- clean silicon (001) 2×1 surface under an equibiaxial in-plane strain of +3.0%, reaction Ga (adatom) + Si (top layer) → Ga (top layer) + Si (adatom) (an adatom's exchange into the top layer), surface cell area 2.51 nm²: rev-vdW-DF2//r2SCAN+rVV10 (remark: not checked against measurements; a bare dimer is flat rather than buckled in some state; on this stretched face a flat dimer may be lower) activation energy E$_{a}$ 1.47 eV
- otherwise clean Si(001)-2×1, with its top layer of Ge, reaction SiCl2* → SiCl* + Cl* (decomposition of an adsorbed fragment; the group's Cl moves to a surface Ge atom that is bonded to its site) bridging neighbouring atoms of two dimers in one row (Ge and Ge), 2.36 nm² cell: RPBE//r2SCAN+rVV10 (remark: r2SCAN+rVV10 missed its lab check on barriers; the reference surface relaxed to a lower form) activation energy E$_{a}$ 0.65 eV, activation energy for the back reaction 0.46 eV
- bare W(110), reaction aniline → NHPh* + H* (by N-H scission), 1.13 nm² cell: rev-vdW-DF2//r2SCAN+rVV10 (remark: r2SCAN+rVV10 missed its lab check on barriers) energy barrier with respect to the adsorbed state 0.89 eV, apparent barrier (transition state vs. separated reactants) -2.31 eV
- amorphous Si3N4 with 4.3 NH2 and 4.3 NH per nm², carrying the product of Ru(dmbd)(CO)3 → Ru(dmbd)(CO)2* + CO, reaction Ru(dmbd)(CO)2* + H2 → Ru(dmbd)(CO)2(H2) (which leaves the surface), 1.16 nm² surface unit cell: r2SCAN+rVV10 (remark: not checked against measurements; its edge-sharing tetrahedra may be unusually reactive; one patch of a glass that a learned potential made; the slab has a lower form) energy barrier with respect to the adsorbed state 1.05 eV, apparent barrier (transition state vs. separated reactants) 0.97 eV, ΔE$_{rxn}$ (separated reactants → adsorbed products) 0.34 eV, reaction energy from the separated reactants to the separated products 1.00 eV, product desorption energy 0.66 eV
- methylated amorphous SiO2 (a model of SiOCH), with 2.8 Si-CH3 and 1.4 OH per nm², reaction O-H* + Ru(EtCp)(dmpd) → O-Ru(dmpd)* + EtCpH (Ru(EtCp)(dmpd) = (2,4-dimethylpentadienyl)(ethylcyclopentadienyl)ruthenium), 1.45 nm² cell: optB88-vdW//r2SCAN+rVV10 (remark: r2SCAN+rVV10 missed its lab check on barriers; one patch of a glass that a learned potential made; the slab may have a lower form) energy barrier with respect to the adsorbed state 1.64 eV, apparent barrier (transition state vs. separated reactants) 0.45 eV
- otherwise Cl-passivated Si(001)-(2 × 1) surface, reaction SiH3Cl(g) → SiH2Cl* + H* (dissociative adsorption) at the two atoms of one dimer (bare Si and bare Si), 2.36 nm² surface cell: rev-vdW-DF2//r2SCAN+rVV10 (remark: r2SCAN+rVV10 missed its lab check on barriers) ΔE‡ relative to the adsorbed reactants 0.20 eV, ΔE‡ relative to separated reactants -0.45 eV, backward energy barrier 1.82 eV
- clean surface of amorphous HfO$_{2}$, etch step Cl2(g) → Cl (on 1 Hf and 1 O) + Cl (on 1 Hf) (Cl2 breaking its Cl-Cl bond), surface unit cell of 1.19 nm²: r2SCAN+rVV10 (remark: not checked against measurements; one patch of a glass that a learned potential made) reaction barrier with respect to the adsorbed reactant 0.05 eV, energy of the transition state relative to the isolated reactants -0.77 eV, energy barrier for the back reaction 0.81 eV
- Cu(111) (clean surface), reaction SiMe(NMe2)3 → C7H20N3Si* + H* (by C-H scission; SiMe(NMe2)3 = tris(dimethylamino)(methyl)silane), 0.88 nm² surface unit cell: RPBE//r2SCAN+rVV10 (remark: r2SCAN+rVV10 missed its lab check on barriers) energy barrier with respect to the adsorbed state 0.10 eV, apparent barrier (transition state vs. separated reactants) 1.53 eV
- H-terminated Si$_{0.25}$Ge$_{0.75}$(001)-(2×1) apart from the reaction site, reaction Cl* + H* → HCl(g) (recombinative desorption) at the two atoms of one dimer (Si-Cl and Si-H), surface cell area 2.51 nm²: HSE06-D3(BJ)//r2SCAN+rVV10 (remark: r2SCAN+rVV10 missed its lab check on barriers; one random arrangement of the alloy) activation energy E$_{a}$ 2.64 eV, reverse barrier from the adsorbed products 0.00 eV, energetic span δE, max(E$_{j}$ − E$_{i}$) with state j after state i, desorption included 2.96 eV
- hydroxylated ZrO$_{2}$(-111) in the monoclinic phase, with 4.5 bridging OH/nm², reaction Hf(OtBu)4 → Hf(OtBu)3* + OtBu* (Hf(OtBu)4 = tetrakis(tert-butoxo)hafnium), 1.33 nm² surface unit cell: optB88-vdW//r2SCAN+rVV10 (remark: r2SCAN+rVV10 missed its lab check on barriers; a lower path may exist; crowded by its periodic images; includes a rearrangement of the surface; the saddle may be that of another motion) energy barrier with respect to the adsorbed state 1.05 eV
- bare rutile SnO2(110), reaction HfCl4 → HfCl3* + Cl* (dissociative adsorption), surface cell area 1.29 nm²: HSE06-D3(BJ)//r2SCAN+rVV10 (remark: r2SCAN+rVV10 missed its lab check on barriers; sensitive to the slab's thickness; the saddle may be that of another motion) activation energy with respect to the adsorbed reactant 0.50 eV, apparent activation energy (TS relative to the separated reactants) -2.95 eV, activation energy for the back reaction 1.48 eV
- bare Si(001)-2×1 surface with one Sn atom buried just below the reaction site, reaction SiH2Cl2(g) → SiHCl2* + H* (dissociative adsorption) at the two atoms of one dimer (bare Si and bare Si), surface cell area 2.36 nm²: rev-vdW-DF2//r2SCAN+rVV10 (remark: r2SCAN+rVV10 missed its lab check on barriers) activation energy with respect to the adsorbed reactant 0.20 eV, apparent activation energy (TS relative to the separated reactants) -0.14 eV, activation energy for the back reaction 1.99 eV, E$_{a}$,overall (largest energy increase from any state to a later one) 0.20 eV
- Ag(111) with 0.9×10¹⁴ cm⁻² Cl adsorbed on the terrace, etch step *AgCl + *Cl → AgCl2(g) (the Ag is an adatom, and takes Cl from the terrace), surface unit cell of 1.15 nm²: RPBE//r2SCAN+rVV10 (remark: not checked against measurements; the saddle may be that of another motion) energy barrier 0.05 eV, reverse barrier from the adsorbed products 0.02 eV
- bare TiN(100) slab, reaction Ru(dmbd)(CO)3 → Ru(dmbd)(CO)2* + CO* (Ru(dmbd)(CO)3 = tricarbonyl(2,3-dimethylbutadiene)ruthenium) at a full inhibitor layer of acetylacetone (enol) (bound by Hacac → C5H7O2* + ½ H2; 3.4 per nm²), 1.78 nm² surface unit cell: optB88-vdW//r2SCAN+rVV10 (remark: not checked against measurements; from a constrained structure, not a true saddle; its electronic state is in doubt) energy barrier with respect to the adsorbed state 3.85 eV
- hydroxylated α-Al2O3(0001), with 15.3 bridging OH per nm², reaction O-H* + SiPh(OMe)3 → O-SiPh(OMe)2* + MeOH (first ligand exchange), 1.37 nm² cell: ωB97M-V//r2SCAN+rVV10 (remark: r2SCAN+rVV10 missed its lab check on barriers; a higher saddle may lie on the way) activation energy with respect to the adsorbed reactant 1.45 eV, apparent activation energy (TS relative to the separated reactants) 0.22 eV, reverse barrier from the adsorbed products 1.60 eV, energetic span δE, max(E$_{j}$ − E$_{i}$) with state j after state i, desorption included 1.45 eV
- hydroxylated MgO(111) with 13.1 μ-OH per nm², reaction O-H* + SiMe3(NMe2) → O-SiMe3* + HNMe2 (first ligand exchange), surface cell area 0.91 nm²: ωB97M-V//r2SCAN+rVV10 (remark: r2SCAN+rVV10 missed its lab check on barriers; a lower path may exist; other bonds change too; the saddle covers only part of the step) activation energy with respect to the adsorbed reactant 2.03 eV, apparent activation energy (TS relative to the separated reactants) 1.39 eV, reverse barrier from the adsorbed products 2.80 eV, energetic span δE, max(E$_{j}$ − E$_{i}$) with state j after state i, desorption included 2.03 eV
- H-covered 4H-SiC(0001), reaction SiH3(g) + H* → SiH4(g) (abstraction by a radical) at a surface Si atom, 0.98 nm² cell: HSE06-D3(BJ)//r2SCAN+rVV10 with a ωB97M-V cluster correction (remark: r2SCAN+rVV10 missed its lab check on barriers; a barrierless path may exist) activation energy with respect to the adsorbed reactant 0.31 eV, apparent activation energy (TS relative to the separated reactants) 0.10 eV, reverse barrier from the adsorbed products 0.24 eV, energetic span δE, max(E$_{j}$ − E$_{i}$) with state j after state i, desorption included 0.31 eV
- Mo(110) (clean surface), reaction AlMe3 → C3H8Al* + H* (by C-H scission; AlMe3 = trimethylaluminium), 1.12 nm² surface unit cell: rev-vdW-DF2//r2SCAN+rVV10 (remark: r2SCAN+rVV10 missed its lab check on barriers; a lower path may exist; a lower, reacted state exists) energy barrier with respect to the adsorbed state 0.49 eV
- bare tetragonal W2N(001), of the β-Mo2N type, reaction H2 → H* + H* (with one H going to the surface's N), 1.46 nm² surface unit cell: RPBE//r2SCAN+rVV10 (remark: r2SCAN+rVV10 missed its lab check on barriers; its electronic state is in doubt; the adsorbed molecule has a nearly broken bond; the slab has a lower form) energy barrier with respect to the adsorbed state 1.29 eV
- germanium (100)-(2×1) with a single chlorine on each dimer atom, etch step (*Ge)2GeCl2 + Cl(g) → (*Ge)GeCl3 + *Ge• (Cl• breaking the Ge-Ge back bond; once the site has reacted with 1 Cl2), surface unit cell of 1.28 nm²: HSE06-D3(BJ)//r2SCAN+rVV10 (remark: this method missed its lab check on barriers; includes the strain of a crowded layer; semilocal DFT tends to lower or remove radicals' barriers; the path was followed in a higher electronic state) reaction barrier with respect to the adsorbed reactant 0.19 eV, energy barrier for the back reaction 2.13 eV